rock-salt LaTe in Fm-3m, point defect Cl(Te), 1/16 substitution / r2SCAN / substitution energy 0.47 eV
Rh in Fm-3m, (001) surface, 11.5 Å film / PBE / density of states within about 0.2 eV of the Fermi level 1.522 states/eV per atom
MoSeTe in P63mc / LDA / energy of formation -0.51 eV/atom
Si2CN4 in Aea2, (100) surface, 13.8 Å film / r2SCAN / calculated band gap 4.23 eV
akimotoite (MgSiO3), (11-20) slab, 4.8 Å thick / PBE / ionization energy 6.64 eV
Ga3AlP4 in P-43m / MS2 / volume 20.7 Å³/atom
delta-TiH2 in Fm-3m, neutral Ti vacancy, 48-atom cell / r2SCAN / density of states within about 0.4 eV of the Fermi level 0.382 states/eV per atom
GeTiO3, point defect Bi(Ge) in a sheet, 1/6 substitution / LDA (remark: doubtful) / ionization energy 3.38 eV
MgCaSi, (010)-oriented film, with a thickness of about 9 Å / HSE06 / ionization energy 3.46 eV
FeB in Pnma, (001) surface, 7.9 Å film / PBE / work function 4.73 eV; vs experiment: FeB (Pnma): work function = 3.6 eV
ZrHf3Se8 in C2/m, freestanding sheet, 1-layer / rev-vdW-DF2 / ionization energy 5.73 eV
PTaC2 in R3m, (11-20) slab, 12.1 Å thick / r²SCAN+SOC (remark: doubtful: the cells may differ in a second way, such as a distortion that only some of them made, so their differences needn't come from the stated change) / density of states within about 0.2 eV of the Fermi level 0.417 states/eV per atom
NbScB4 in Pmmm, point defect C(B) (site 2 of 2), 1/16 substitution / PBE / density of states within about 0.4 eV of the Fermi level 0.168 states/eV per atom
SnZnO3 in C2/m, (001) slab, 18.0 Å thick / HSE06@PBE / electron affinity 6.28 eV
3C-SiC in F-43m, (110) surface, 6.2 Å film, hydrogen-capped / PBE0@PBE / calculated band gap 4.08 eV; vs experiment: bulk SiC (cubic, F-43m): band gap = 2.39 eV (300 K)
GaAlH6 in Imma / PBE+D3 / energy of formation 0.13 eV/atom